## GaInO4Zn (R3m), manganese dopant on a gallium site, ordered configuration, charge state 0, spin S = 4/2, n_def = 1 × 10²⁰ cm⁻³
r²SCAN + T-matrix and Boltzmann transport results
remark: this method missed its lab check; leaves out scattering by the defect's spin or reorientation; the real, disordered material conducts heat much less well
mean phonon-defect scattering rate from the mass change alone (0.5 THz): 0.00026 ns⁻¹
mean phonon-defect scattering rate from the mass change alone (1 THz): 0.0042 ns⁻¹
mean phonon-defect scattering rate from the mass change alone (1.5 THz): 0.024 ns⁻¹
mean phonon-defect scattering rate from the mass change alone (2 THz): 0.062 ns⁻¹
mean phonon-defect scattering rate from the mass change alone (3 THz): 0.12 ns⁻¹
mean phonon-defect scattering rate from the mass change alone (4 THz): 0.57 ns⁻¹

## wurtzite ZnO (P63mc), Pb on Zn's site, neutral, 1e20 defects/cm³
PBEsol (partly with r²SCAN force constants) + T-matrix and Boltzmann transport results
remark: the same calculation in r2SCAN missed its lab check
mean phonon-defect scattering rate from the mass change alone (1.5 THz): 15 ns⁻¹
mean phonon-defect scattering rate from the mass change alone (2 THz): 110 ns⁻¹
mean phonon-defect scattering rate from the mass change alone (3 THz): 28 ns⁻¹
mean phonon-defect scattering rate from the mass change alone (4 THz): 24 ns⁻¹

## beta-Ga2O3, nickel dopant on a gallium site, octahedrally coordinated Ga site, q = +1, defect density 1e20 cm⁻³, without phonon-carrier scattering
PBEsol (partly with r²SCAN force constants) + T-matrix and Boltzmann transport results
remark: the same calculation in r2SCAN missed its lab check on dopants that give free carriers; the change in the bonds probably reaches beyond the atoms calculated
mean phonon-defect scattering rate from the mass change alone (1.5 THz): 0.012 ns⁻¹
mean phonon-defect scattering rate from the mass change alone (2 THz): 0.048 ns⁻¹
mean phonon-defect scattering rate from the mass change alone (3 THz): 0.22 ns⁻¹
mean phonon-defect scattering rate from the mass change alone (4 THz): 1.8 ns⁻¹
mean phonon-defect scattering rate from the mass change alone (6 THz): 2.1 ns⁻¹

## wurtzite InN (P63mc), lanthanum dopant on an indium site, neutral, defect concentration 1 × 10²⁰ cm⁻³
r²SCAN + T-matrix and Boltzmann transport results
remark: this method missed its lab check
mean phonon-defect scattering rate from the mass change alone (0.5 THz): 0.00091 ns⁻¹
mean phonon-defect scattering rate from the mass change alone (1 THz): 0.016 ns⁻¹
mean phonon-defect scattering rate from the mass change alone (1.5 THz): 0.094 ns⁻¹
mean phonon-defect scattering rate from the mass change alone (2 THz): 0.42 ns⁻¹
mean phonon-defect scattering rate from the mass change alone (3 THz): 3.7 ns⁻¹
mean phonon-defect scattering rate from the mass change alone (4 THz): 3.4 ns⁻¹